Computed values

Formula & Symmetry & Theory & Remark & Result & experiment \\
\hline
LaS (100) [Fm-3m]/Ti$_2$InN (0001) [P6$_3$/mmc] interface, lattice match 2 & - & r2SCAN+rVV10 & - & work of separation 1.90 J/m²; shortest distance across 2.50 Å; contact potential -2.85 eV & - \\
W (111)–1L-SnS$_2$ interface & - & r2SCAN+rVV10 with HSE06 band edges & the sheet didn't stay whole; this method failed a lab check: a barrier's change between two contacts, against spectra & electron barrier 0.893 eV; hole barrier 1.57 eV & - \\
cubic barium plutonate & Pm-3m, No. 221 & r²SCAN & - & density 8.41 g/cm³; energy above competing phases 46 meV/atom; cohesive energy 6.05 eV/atom & density 8.52 g/cm³ (cubic) \\
CaS (100) [Fm-3m]/MgSe (100) [Fm-3m] interface & - & r2SCAN+rVV10 & - & work of separation 1.08 J/m²; shortest distance across 2.71 Å; interface dipole -1.12 eV & - \\